Simulation summary

ordered Am2Zr1.5Ti0.5O7 in R-3m / HSE06 / theoretical bandgap energy 2.95 eV
La-Ni-Pb compound La5NiPb3 in P6_3/mcm / r2SCAN / E_f -0.68 eV per atom
Mn5Ti(PO4)6 in P1 / r2SCAN+U / magnetic moment per atom 0.36 Bohr magnetons per atom
barium cobalt carbide (BaCoC) in Pnma / r2SCAN / shortest Co–C bond length 1.83 angstrom / shortest Ba–C bond length 2.89 angstrom
cesium barium mercury antimonide (Cs2BaHgSb2) in Pmc2_1 / r2SCAN+rVV10 / mean Bader effective charge Q_B of Cs 0.66 e / mean Bader effective charge Q_B of Ba 1.34 e / mean Bader effective charge Q_B of Hg -0.33 e / mean Bader effective charge Q_B of Sb -1.16 e
TlBi2MnO6 in P1 / r2SCAN+U shifted to the HSE06 gap / refractive index at 589 nm for light polarized at 55° to b 2.57 / refractive index at 589 nm nearly normal to the ab plane 2.58 / RI at 589 nm (vibration direction 28° from a) 2.62
Ca-Pt-Au compound Ca2Pt2Au in Immm / r2SCAN / E_f -0.95 eV per atom
Ca3Mg4Rh4 in Immm / r2SCAN / R at λ = 450 nm 54 % / R at λ = 550 nm 53 % / R at λ = 633 nm 56 % / R at λ = 650 nm 57 %
silver magnesium tin telluride (Ag2MgSnTe4) in I-4 / HSE06 / theoretical smallest direct band-gap energy E_g,dir 1.09 eV / theoretical band gap including spin-orbit coupling 0.87 eV / theoretical lowest direct energy gap with spin–orbit effects 0.87 eV
Na3PoS2 in Ibam / r2SCAN+rVV10 / D(E_F) 0.38 per eV per atom
thallium lead indium chloride (TlPb2InCl8) in P2/m / r2SCAN+rVV10 / volume per atom 30.4 Å3/atom
Ba-Sr-Zn compound BaSr2Zn in P4mm / r2SCAN / mean Bader basin volume V_Bader of Ba 39.3 Å^3 / mean Bader basin volume V_Bader of Sr 45.7 Å^3 / mean Bader basin volume V_Bader of Zn 46.7 Å^3